We ran r2SCAN on Ti₂As (space group P6̄2m, hexagonal) and found that its formation enthalpy is -0.9 eV/atom.
We ran r2SCAN on PdCsO₆Br (space group P312, trigonal) and found that its formation enthalpy is -0.3 eV/atom.
When Cu₂SbTe (space group P6̄m2, hexagonal) is calculated with HSE06, the formation enthalpy is 0.0 eV/atom.
We ran LDA on MgHg2S3 (space group Imm2) (remark: doubtful: it includes the strain energy of another functional's geometry) and found that its formation enthalpy is -0.7 eV/atom.